Simulation summary

Compound	Symmetry	Theory	Result
NiSi$_3$	P2$_1$/m, No. 11	r2SCAN	volumetric mass density 4.24 g/cc
FeLa$_4$Si	P$\bar{1}$, No. 2	r2SCAN	number of electrons in occupied 5d states per La atom 2.3; La 5d-band center vs. E$_F$ (occupied states) -1.40 eV; number of electrons in occupied 4f states per La atom 0.1; La 4f-band center vs. E$_F$ (occupied states) -1.07 eV; number of electrons in occupied 3d states per Fe atom 6.7; Fe 3d-band center vs. E$_F$ (occupied states) -2.22 eV
AgGaCr4S8	F-43m	HSE06	computed electronic band gap 1.8 eV
CrAgNaBr$_6$	P312, No. 149	HSE06	computed electronic band gap 0.0 eV
OsNaCl$_6$	P4$_2$/m, No. 84	r²SCAN+rVV10	T$_N$ 33 K; mean-field ordering temperature 78 K; asymptotic Curie temperature -81 K; magnon bandwidth W 14 meV; spin-wave velocity v$_{sw}$ (maximum) 8.9 km s⁻¹
MoWSe$_2$S$_2$	P$\bar{6}$m2, No. 187	r²SCAN+rVV10 shifted to the HSE06 gap	computed blueshift of the absorption onset from the bandgap 0.75 eV; direct absorption edge (α = 10 μm⁻¹) 2.13 eV; ideal solar cell efficiency for a 0.5 μm thick absorber with direct absorption only 13.9 %
C$_{12}$H$_{17}$NO$_4$	C2/c, No. 15	r²SCAN+rVV10	bulk/shear modulus ratio 2.13; longitudinal elastic wave velocity (v$_l$) 5.00 km s⁻¹; shear-wave speed c$_s$ 2.69 km s⁻¹; mean sound speed 3.00 km s⁻¹; T$_{Debye}$ 436 K; lower limit of lattice thermal conductivity 1.4 W/(m K)
ScTlFr$_2$F$_6$	Fm$\bar{3}$m, No. 225	r²SCAN shifted to the HSE06 gap + spin-orbit coupling	static refractive index n(0) 1.66; high-frequency dielectric constant ε$_∞$ 2.75; real refractive index (589 nm) 1.68; Abbe number 43; direct absorption edge (α = 1 μm⁻¹) 6.00 eV; computed blueshift of the absorption onset from the bandgap 0.08 eV
RhFeAc$_2$O$_6$	P2$_1$/c, No. 14	r²SCAN+U	energy above the hull (EAH) 0.0 meV per atom; volumetric mass density 9.17 g/cc; formation energy with SOC -2.656 eV atom⁻¹
Ga$_3$Ir$_4$MgSr$_2$	P$\bar{4}$m2, No. 115	r2SCAN	electronic density of states N(E$_F$) with SO coupling 0.31 per eV per atom
CaSb$_2$F$_{12}$	C2, No. 5	r²SCAN+rVV10	elastic stiffness constant C$_{46}$ -4.6 GPa
Al$_3$RuZr$_2$	P6$_3$/mmc, No. 194	r2SCAN	Curie temp. 70 K; mean-field ordering temperature 89 K; asymptotic Curie temperature 89 K; magnon bandwidth W 276 meV
Ga$_2$ZnSe$_3$S	P1, No. 1	r²SCAN shifted to the HSE06 gap	static refractive index n(0) 2.51; high-frequency dielectric constant ε$_∞$ 6.32; real refractive index (589 nm) 2.68; optical anisotropy Δn in the long-wavelength limit 0.020; Δn at 589 nm 0.033; direct absorption edge (α = 1 μm⁻¹) 2.74 eV
CuPt$_3$Co$_2$	P4/mmm, No. 123	r2SCAN	volume dependence of the magnetic moment, ∂ln m/∂ln V 0.30; bulk modulus 224 GPa
Hg$_2$Fr$_3$F$_9$	P$\bar{3}$m1, No. 164	r2SCAN	number of electrons in occupied 5d states per Hg atom 9.6; Hg 5d-band center vs. VBM (occupied states) -5.15 eV; number of electrons in occupied 2p states per F atom 5.7; F 2p-band center vs. VBM (occupied states) -2.19 eV
TiAg$_3$Br$_2$F$_6$	C2/m, No. 12	r2SCAN	formation energy from the elements -2.0 eV atom⁻¹
GaCrS3	C2/c	r2SCAN	electron band mass 3.00 mₑ
MnBi$_4$S$_7$	C2/m, No. 12	r2SCAN	electron effective mass m$_n$* (density of states) 0.32 mₑ; electron effective density of states (Nc) at 300 K 4.6e+18 cm⁻³; ΔE to next CB (same spin) 0.37 eV; effective hole mass 1.1 mₑ; density of states effective mass of holes 1.3 mₑ; effective DOS N$_v$ (T = 300 K) 3.7e+19 cm⁻³
NaLiMnO3	C2/m	r²SCAN+U	volume per atom 9 A^3/atom
GaPt$_3$Ca$_2$Si$_4$	P$\bar{4}$m2, No. 115	r2SCAN	number of electrons in occupied 3p states per Si atom 3.0; Si 3p-band center vs. E$_F$ (occupied states) -3.92 eV
BaAu2Al	P63/mmc	r2SCAN	average Bader charge of Ba 1.32 e; average Bader charge of Au -1.43 e; average Bader charge of Al 1.53 e
Pt4CuSn	C2/m	r2SCAN	L* value 81; CIELAB a* 0.00; CIELAB b* (+ yellow, − blue) 8; CIELAB chroma 8
ZnRhCoNb	F$\bar{4}$3m, No. 216	r2SCAN	Drude plasma energy ħΩ_p 2.43 eV; root-mean-square Fermi velocity 2.77 ×10⁵ m/s; electrical resistivity times electron MFP 24.8 ×10⁻¹⁶ Ω m²
Au$_4$RhBa$_7$	Cm, No. 8	r2SCAN	electronic density of states N(E$_F$) with SO coupling 0.66 per eV per atom